Simulation summary

At the r²SCAN ΔSCF level, interstitial Rh in α-Al2O3 (R-3c) (charge -1, atom: Rh with 5 O at 2.00 to 2.56 Å and 4 Al at 2.17 to 2.59 Å, part of the defect) (remark: such values missed their lab check, which had only other elements) shows a Rh 3d XPS chemical shift vs. Rh on the Al site (q = 0) of -5.12 eV, an initial-state contribution to the Rh 3d core-level shift relative to substitutional Rh on the Al site in charge state 0 of -4.89 eV and a final-state screening term in ΔE_B(Rh 3d) relative to Rh_Al(q = 0) of -0.23 eV.